Relaxed structures from a DFT study of the step Pt(MeCp)Me3 → C9H15Pt* + H* (Pt(MeCp)Me3 dissociates at a C-H bond of the ring's methyl) on bare Ir(111)

They can include metastable forms, forms that only their symmetry keeps from distorting, and reference structures, such as a clean host or a free molecule. Many lattices were held, and may come from another functional. Learned potentials proposed many of the starting structures, and made any amorphous part.

A slab (9 C, 16 H, 64 Ir and 1 Pt atoms), relaxed in r2SCAN+rVV10 with the first 32 atoms held:
90
Lattice="10.8437 0 0 -5.4218 9.3909 0 0 0 23" pbc="T T F"
Ir 0 1.565 4.75
Ir 2.711 1.565 4.75
Ir 5.422 1.565 4.75
Ir 8.133 1.565 4.75
Ir -1.356 3.913 4.75
Ir 1.356 3.913 4.75
Ir 4.066 3.913 4.75
Ir 6.777 3.913 4.75
Ir -2.711 6.261 4.75
Ir 0 6.261 4.75
Ir 2.711 6.261 4.75
Ir 5.422 6.261 4.75
Ir -4.066 8.608 4.75
Ir -1.356 8.608 4.75
Ir 1.356 8.608 4.75
Ir 4.066 8.608 4.75
Ir 1.356 0.783 6.964
Ir 4.066 0.783 6.964
Ir 6.777 0.783 6.964
Ir 9.488 0.783 6.964
Ir 0 3.13 6.964
Ir 2.711 3.13 6.964
Ir 5.422 3.13 6.964
Ir 8.133 3.13 6.964
Ir -1.356 5.478 6.964
Ir 1.356 5.478 6.964
Ir 4.066 5.478 6.964
Ir 6.777 5.478 6.964
Ir -2.711 7.826 6.964
Ir 0 7.826 6.964
Ir 2.711 7.826 6.964
Ir 5.422 7.826 6.964
Ir -1.341 2.345 9.147
Ir -2.7 4.689 9.147
Ir -4.058 7.045 9.15
Ir 0.013 0.004 9.151
Ir 2.722 0.007 9.189
Ir 5.416 0.003 9.175
Ir 1.376 2.347 9.19
Ir 4.065 2.336 9.189
Ir 6.768 2.338 9.173
Ir 0.013 4.686 9.155
Ir 2.711 4.682 9.16
Ir 5.419 4.684 9.156
Ir 1.359 7.041 9.156
Ir 4.068 7.034 9.154
Ir -1.347 7.051 9.177
Ir 2.71 9.386 9.155
Ir -0.019 1.55 11.334
Ir 8.163 1.569 11.328
Ir -1.369 3.91 11.335
Ir 4.084 3.947 11.334
Ir 6.786 3.928 11.334
Ir -2.722 6.244 11.333
Ir 0.004 6.243 11.326
Ir 2.726 6.262 11.335
Ir 5.429 6.259 11.343
Ir -4.095 8.584 11.333
Ir 1.391 8.591 11.335
Ir 4.078 8.602 11.337
Ir 2.69 1.571 11.421
Ir 5.462 1.584 11.398
Ir 1.35 3.929 11.416
Ir -1.354 8.561 11.398
H 1.282 3.975 13.007
C 2.833 1.481 13.545
C 4.083 0.757 13.638
C 5.419 1.348 13.685
C -1.176 8.697 13.685
H 1.977 0.934 13.941
H 2.887 2.496 13.935
H -1.984 8.022 13.949
C 6.351 0.265 14.014
H 5.593 2.386 13.952
C 0.23 8.437 14.013
H 7.418 0.389 14.144
H 0.661 7.453 14.144
Pt 4.997 0.229 15.886
H 3.328 2.075 16.62
H -1.196 7.316 16.737
H 2.594 0.466 16.863
H 7.298 0.702 16.979
C 3.497 1.066 17.009
H 6.29 2.186 16.968
C 6.307 1.114 17.177
H 0.511 7.589 17.21
C -0.486 8.029 17.164
H 3.731 1.118 18.073
H 6.024 0.932 18.214
H -0.812 8.332 18.159

A slab (9 C, 16 H, 64 Ir and 1 Pt atoms), relaxed in rev-vdW-DF2 with the first 32 atoms held:
90
Lattice="10.8437 0 0 -5.4218 9.3909 0 0 0 23" pbc="T T F"
Ir 0 1.565 4.75
Ir 2.711 1.565 4.75
Ir 5.422 1.565 4.75
Ir 8.133 1.565 4.75
Ir -1.356 3.913 4.75
Ir 1.356 3.913 4.75
Ir 4.066 3.913 4.75
Ir 6.777 3.913 4.75
Ir -2.711 6.261 4.75
Ir 0 6.261 4.75
Ir 2.711 6.261 4.75
Ir 5.422 6.261 4.75
Ir -4.066 8.608 4.75
Ir -1.356 8.608 4.75
Ir 1.356 8.608 4.75
Ir 4.066 8.608 4.75
Ir 1.356 0.783 6.964
Ir 4.066 0.783 6.964
Ir 6.777 0.783 6.964
Ir 9.488 0.783 6.964
Ir 0 3.13 6.964
Ir 2.711 3.13 6.964
Ir 5.422 3.13 6.964
Ir 8.133 3.13 6.964
Ir -1.356 5.478 6.964
Ir 1.356 5.478 6.964
Ir 4.066 5.478 6.964
Ir 6.777 5.478 6.964
Ir -2.711 7.826 6.964
Ir 0 7.826 6.964
Ir 2.711 7.826 6.964
Ir 5.422 7.826 6.964
Ir 0.011 0.003 9.167
Ir 2.721 0.008 9.203
Ir 5.417 0.003 9.191
Ir -1.343 2.345 9.163
Ir 1.374 2.348 9.204
Ir 4.064 2.337 9.203
Ir 6.769 2.339 9.187
Ir -2.701 4.69 9.164
Ir 0.012 4.687 9.172
Ir 2.709 4.684 9.177
Ir 5.419 4.686 9.171
Ir -4.059 7.044 9.166
Ir -1.349 7.05 9.19
Ir 1.359 7.041 9.17
Ir 4.068 7.035 9.17
Ir 2.711 9.387 9.169
Ir -0.019 1.552 11.363
Ir 5.457 1.583 11.424
Ir 8.159 1.568 11.358
Ir -1.369 3.91 11.365
Ir 1.35 3.929 11.442
Ir 4.082 3.944 11.363
Ir 6.784 3.927 11.364
Ir -2.722 6.247 11.364
Ir 0.003 6.246 11.356
Ir 2.723 6.263 11.365
Ir 5.427 6.259 11.374
Ir -4.093 8.587 11.362
Ir -1.354 8.567 11.423
Ir 1.387 8.593 11.365
Ir 4.075 8.603 11.368
Ir 2.692 1.57 11.452
H 1.283 3.978 13.049
C 2.826 1.477 13.586
C 4.082 0.755 13.699
C 5.419 1.352 13.741
C -1.172 8.692 13.742
H 1.96 0.925 13.976
H 5.596 2.402 13.991
H 2.87 2.501 13.978
H -1.985 8.003 13.988
C 6.36 0.271 14.067
C 0.238 8.434 14.066
H 7.434 0.4 14.197
H 0.676 7.444 14.196
Pt 5.006 0.225 15.943
H 3.389 2.112 16.752
H -1.207 7.305 16.815
H 2.579 0.511 16.883
H 6.387 2.169 16.982
H 7.316 0.623 17.095
C 3.508 1.068 17.086
C 6.337 1.101 17.245
C -0.473 8.013 17.23
H 0.528 7.557 17.252
H 3.72 1.049 18.165
H -0.775 8.321 18.24
H 6.012 0.984 18.287

A slab (9 C, 16 H, 64 Ir and 1 Pt atoms), relaxed in PBEsol with the first 32 atoms held:
90
Lattice="10.8437 0 0 -5.4218 9.3909 0 0 0 23" pbc="T T F"
Ir 0 1.565 4.75
Ir 2.711 1.565 4.75
Ir 5.422 1.565 4.75
Ir 8.133 1.565 4.75
Ir -1.356 3.913 4.75
Ir 1.356 3.913 4.75
Ir 4.066 3.913 4.75
Ir 6.777 3.913 4.75
Ir -2.711 6.261 4.75
Ir 0 6.261 4.75
Ir 2.711 6.261 4.75
Ir 5.422 6.261 4.75
Ir -4.066 8.608 4.75
Ir -1.356 8.608 4.75
Ir 1.356 8.608 4.75
Ir 4.066 8.608 4.75
Ir 1.356 0.783 6.964
Ir 4.066 0.783 6.964
Ir 6.777 0.783 6.964
Ir 9.488 0.783 6.964
Ir 0 3.13 6.964
Ir 2.711 3.13 6.964
Ir 5.422 3.13 6.964
Ir 8.133 3.13 6.964
Ir -1.356 5.478 6.964
Ir 1.356 5.478 6.964
Ir 4.066 5.478 6.964
Ir 6.777 5.478 6.964
Ir -2.711 7.826 6.964
Ir 0 7.826 6.964
Ir 2.711 7.826 6.964
Ir 5.422 7.826 6.964
Ir 0.011 0.003 9.138
Ir -1.342 2.344 9.134
Ir -2.7 4.689 9.134
Ir 0.012 4.687 9.142
Ir 2.71 4.684 9.147
Ir 5.419 4.686 9.141
Ir -4.059 7.044 9.136
Ir 1.359 7.044 9.147
Ir 4.067 7.035 9.14
Ir 2.707 9.385 9.145
Ir 2.722 0.008 9.174
Ir 5.416 0.003 9.164
Ir 1.375 2.347 9.174
Ir 4.064 2.336 9.175
Ir 6.768 2.338 9.158
Ir -1.348 7.051 9.16
Ir -0.019 1.551 11.309
Ir 8.165 1.572 11.302
Ir -1.369 3.91 11.309
Ir 4.084 3.948 11.309
Ir 6.787 3.93 11.307
Ir -2.723 6.244 11.306
Ir 0.003 6.24 11.301
Ir 2.726 6.262 11.31
Ir 5.428 6.259 11.316
Ir -4.096 8.584 11.307
Ir 1.388 8.592 11.329
Ir 4.079 8.601 11.311
Ir 2.691 1.569 11.394
Ir 5.462 1.589 11.368
Ir 1.351 3.927 11.376
Ir -1.357 8.56 11.368
H 1.296 3.966 12.975
C 2.857 1.465 13.505
C 4.112 0.743 13.584
C 5.452 1.337 13.619
C -1.144 8.677 13.619
C 6.398 0.25 13.906
H 1.998 0.908 13.906
H 5.633 2.381 13.899
H 2.908 2.488 13.903
H -1.953 7.993 13.897
C 0.273 8.412 13.905
H 7.475 0.379 14.033
H 0.707 7.417 14.032
Pt 5.084 0.183 15.775
H 3.49 2.055 16.623
H -1.1 7.265 16.645
H 2.693 0.448 16.778
H 6.51 2.085 16.798
H 7.388 0.51 16.934
C 3.627 1.01 16.951
C 6.421 1.02 17.067
H 0.628 7.546 17.095
C -0.379 7.99 17.058
H 3.87 0.991 18.026
H 6.085 0.925 18.112
H -0.694 8.298 18.067
